DFT results

- LuFeBC (#6): DFT (r2SCAN) mean atomic volume 12 Å³ per atom
- zirconium chromium cobalt arsenide (Zr4CrCo3As4) (#6): DFT-PBEsol mean atomic volume 15 Å³ per atom
- francium tin telluride (Fr4SnTe4) (#114): r2SCAN+rVV10 ΔHf -1.0 eV/atom
- Fe6Al9Ge (P4mm): DFT (r2SCAN) ΔHf -0.2 eV/atom
- strontium cobalt iron nitride (Sr4CoFeN4) (#123): DFT (r2SCAN) total magnetic moment per atom 0.0 Bohr magnetons per atom
- iron selenide (FeSe) (#119): r2SCAN+rVV10 calculated density 5.08 g cm⁻³, cohesive energy per atom 4.07 eV/atom [measured: FeSe (P4/nmm): density 6.7 g/cm³ (300 K), cohesive energy 707 kJ/mol (heats of formation)]
- Li3Sc4Cr3O6(CO3)6 (P-1): DFT (r2SCAN) (remark: the magnetic order is undecided) largest atomic magnetic moment 2.31 μB, magnetisation μ0M 0.00 T, energy advantage of parallel spin alignment over the best alternative arrangement -158 meV per magnetic atom
- Ac2O2Se (#62), (001) surface plane: r2SCAN+rVV10 surface energy 0.9 J/m^2